DFT results

Crystal, Case, Functional, Remark, EA [eV]
ordered InSe0.5S0.5, "nanosheet, bilayer, 0° twist, Se at the hollow site", HSE06@PBE, doubtful, 4.6
WO2, "sheet, two layers, parallel, O over a hollow", DFT (PBE), -, 5.1
ordered In0.5Ga0.5S, "nanosheet, 2L, θ = 180°, S atop Ga", PBE+D3(BJ), doubtful, 4.2
SnS2, "nanosheet, 2L, parallel, top-layer S over bottom-layer Sn", revPBE+D3, -, 5.3
InS, "nanosheet, 2L, θ = 180°, S atop In", r2SCAN meta-GGA, -, 4.5
Bi2S3, "nanosheet, two stacked monolayers, same orientation, sulfur above deeper-lying sulfur", PBEsol+D3(BJ), -, 5.2
PtSe2, "nanosheet, parallel-stacked bilayer, Se on top of Se", DFT-LDA, -, 4.7
WS2, "nanosheet, parallel-stacked bilayer, S on top of S", revPBE, -, 3.7
BiSbTe3, nanosheet, HSE06@PBE, doubtful, 4.1
BiSbSeTe2, sheet, PBE+D3, doubtful, 5.0
BSb, sheet, LDA+SOC, -, 4.4
WSSe, "nanosheet, 2L, θ = 180°, Se atop S", vdW-DF, doubtful, 5.2
PbSb2Te4, "sheet, two layers, turned 180°, Te over Sb", DFT (PBE), doubtful, 4.3
ScSbTe3, "sheet, two layers, parallel, Te over Sb", r2SCAN+rVV10, doubtful, 3.5
BiSbSe3, nanosheet, PBE+D4, doubtful, 4.9
HfSe2, "nanosheet, two stacked monolayers, same orientation, selenium above deeper-lying selenium", PBE0@PBE, -, 4.4
MoSTe, "nanosheet, bilayer, 0° twist, S at the hollow site", r2SCAN meta-GGA, doubtful, 3.3
SnZnTe2, "nanosheet, 2L, parallel, top-layer Te over bottom-layer Zn", PBEsol+D3, doubtful, 5.4
GaSe, "nanosheet, parallel-stacked bilayer, Se on top of Se", PBE+D3(BJ), -, 3.9
PbBr2, "sheet, two layers, parallel, Br over Pb", rev-vdW-DF2, -, 4.5
ordered In0.5Ga0.5Se, "nanosheet, parallel-stacked bilayer, Se on top of Se", HSE06 hybrid DFT, doubtful, 4.3
MoS2, "nanosheet, 2L, θ = 180°, S atop Mo", HSE03, -, 4.1
MoTe2, nanosheet, DFT (PBEsol), -, 3.8
InSe, nanosheet, DFT-LDA, -, 4.5
ZrNBr, "nanosheet, 2L, parallel, top-layer Br over bottom-layer Zr", PBE+D3(BJ), -, 4.6
MoSSe, "nanosheet, bilayer, 0° twist, S at the hollow site", HSE06 hybrid DFT, doubtful, 3.4
InGaSSe, sheet, PBE+D3(BJ), -, 4.5
SnBiSbS4, sheet, PBE0@PBE, doubtful, 4.8
GeSe2, "nanosheet, two stacked monolayers, same orientation, selenium above deeper-lying selenium", r2SCAN+D3(BJ), -, 5.8
Sb2Se2Te, "nanosheet, 2L, parallel, top-layer Se over bottom-layer Te", HSE06 hybrid DFT, doubtful, 4.1
MoSe2, "nanosheet, 2L, θ = 180°, Se-over-hollow registry", rev-vdW-DF2, -, 4.2
MoSeTe, "nanosheet, 2L, θ = 180°, Se atop Mo", HSE06 hybrid DFT, doubtful, 3.3